* a-SiO₂ with a surface OH coverage of 4.1 per nm², reaction O-H* + Zr(NMe2)4 → O-Zr(NMe2)3* + HNMe2 (Zr(NMe2)4 = tetrakis(dimethylamido)zirconium) at a full inhibitor layer of acetic acid (bound by AcOH + OH* → C2H3O2* + H2O; 3.4 per nm²), less one molecule per cell,, 1.45 nm² cell, gas at 10 Pa: transition-state theory on ωB97M-V//r2SCAN+rVV10 (remark: not checked against measurements; from a constrained structure, not a true saddle; one patch of a glass that a learned potential made; the slab has a lower form; with estimated vibrations) log10 of the net rate per site in s⁻¹, ignoring competing reactions (150 °C) 4.1, log10 of the net rate per site in s⁻¹, ignoring competing reactions (250 °C) 2.7, log10 of the net rate per site in s⁻¹, ignoring competing reactions (350 °C) 1.5